{"formula": "HgMg₃S₄", "sg": "P3m1, No. 156", "xc": "SevenNet-0 (machine-learned potential)", "E_form [eV per atom]": -1.08}
{"formula": "Ti7CrN8", "sg": "P-3m1", "xc": "SevenNet-l3i5 (machine-learned potential)", "E_form [eV per atom]": -1.41}
{"formula": "HfTa₂ZrSi₄", "sg": "Pmm2, No. 25", "xc": "revTPSS", "remark": "doubtful: it includes the strain energy of another functional's geometry", "E_form [eV per atom]": -0.43}
{"formula": "In₃PAs₂", "sg": "C2, No. 5", "case": "C2 order with 50% unlike pairs", "xc": "DFT-PBE", "E_form [eV per atom]": -0.24}
{"formula": "Mg2Sn3O5", "sg": "I-4m2", "xc": "DFT-PBEsol", "E_form [eV per atom]": -1.65}
{"formula": "ScIn₃O₆", "sg": "Cm, No. 8", "xc": "TPSS", "E_form [eV per atom]": -2.04}
{"formula": "ScLuAl₂O₆", "sg": "I4̄2m, No. 121", "xc": "DFT-PBE", "remark": "doubtful: it includes the strain energy of another functional's geometry", "E_form [eV per atom]": -3.12}
{"formula": "WSiC₂", "sg": "Pm, No. 6", "xc": "SevenNet-l3i5 (machine-learned potential)", "E_form [eV per atom]": 0.23}